We ran HSE06 on As2Te3 (Ia-3) and found that its calculated minimum direct band gap is 1.19 eV. Experimentally, As2Te3 (monoclinic, C2/m) has a band gap of 1.0 eV (0 K).
We ran r²SCAN on LiHoCdP2 (#156) (remark: 4f levels left out) and found that its calculated minimum direct band gap is 1.81 eV.
We ran HSE06 on CaBr2F8 (#124) and found that its calculated minimum direct band gap is 5.06 eV.
We ran r2SCAN+rVV10 on YCuNiS4 (#7) and found that its calculated minimum direct band gap is 0.21 eV.
We ran r²SCAN on Ga3O4 (C2/m) and found that its calculated minimum direct band gap is 2.15 eV.
We ran r2SCAN+rVV10 on SiSO4 (#1) and found that its calculated minimum direct band gap is 1.38 eV.
When Sc2InN3 (#164) (spin polarisation off) is calculated with r²SCAN, the calculated minimum direct band gap is 2.49 eV.
When Sr2Pb (#62) is calculated with HSE06, the calculated minimum direct band gap is 0.26 eV.
We ran r2SCAN+rVV10 on GaSnSbSe5 (#62) and found that its calculated minimum direct band gap is 0.42 eV.
When CuZnNiO3 (Cm) is calculated with r2SCAN+U, the calculated minimum direct band gap is 1.24 eV.
When SrSc2TiS6 (#19) is calculated with r2SCAN+rVV10, the calculated minimum direct band gap is 1.24 eV.
When Y2TaS5 (#147) is calculated with r2SCAN+rVV10, the calculated minimum direct band gap is 0.14 eV.
We ran PBE0 on Cu3BeO4 (#131) and found that its calculated minimum direct band gap is 3.39 eV, its volumetric mass density is 5.62 g/cc and its energy relative to the most stable decomposition products is 21 meV atom⁻¹.
When Ni3Fe2O6 (#12) is calculated with r2SCAN+U, the calculated minimum direct band gap is 2.26 eV.
We ran HSE06 on C14H6N6Se (#1) and found that its calculated minimum direct band gap is 1.32 eV.
We ran r2SCAN+rVV10 on Cd2AsI (#122) and found that its calculated minimum direct band gap is 1.11 eV.
When SrMn2As2 (#139) is calculated with r2SCANh, the calculated minimum direct band gap is 1.53 eV, the volumetric mass density is 5.15 g/cc and the energy relative to the most stable decomposition products is 36 meV atom⁻¹.
When Na2CdSiO4 (#7) is calculated with HSE06, the calculated minimum direct band gap is 4.28 eV and the calculated fundamental gap including spin–orbit effects is 4.19 eV.
We ran HSE06 on zinc-blende strontium monoxide (#216) and found that its calculated minimum direct band gap is 4.79 eV. Experimentally, SrO (phase not stated) has a smallest direct gap of 5.79 eV (2 K, at X).
We ran HSE06 on LiTiSCl3 (#147) and found that its calculated minimum direct band gap is 1.32 eV.
We ran r2SCAN+rVV10 on Mg3TiSe5 (#13) and found that its calculated minimum direct band gap is 0.50 eV.
We ran r2SCAN+U+rVV10 on FeScSb2O6 (#71) and found that its calculated minimum direct band gap is 0.64 eV.
We ran HSE06 on SbO(AsO4) (#15) and found that its calculated minimum direct band gap is 4.09 eV.
When AgGa4P3Se2 (#5) is calculated with r2SCAN+rVV10, the calculated minimum direct band gap is 0.86 eV.